First-principles data

SiH2I2 + Si2H6 → SiH3SiHI2 + SiH4 (silylation, gas phase) | transition-state theory with Eckart tunneling on ωB97M-V//ωB97X-D3(BJ) (remark: not checked against measurements) | log10(k_∞/cm³ molecule⁻¹ s⁻¹) at 100 °C: -49.4 | log10(k_∞/cm³ molecule⁻¹ s⁻¹) at 200 °C: -42.1 | log10(k_∞/cm³ molecule⁻¹ s⁻¹) at 300 °C: -37.3 | log10(k_∞/cm³ molecule⁻¹ s⁻¹) at 400 °C: -33.9
interstitial B atom beneath the C54-TiSi2(111) surface with Si termination, axes a < b < c, 1.5 B atoms/nm², most stable site up to 2.15 Å deep | rev-vdW-DF2 (remark: the clean surface is partly reconstructed) | height of B relative to the top atomic plane of the clean surface: -2.16 Å | shortest B–Si distance: 1.99 Å | Bader effective charge of B: -1.78 e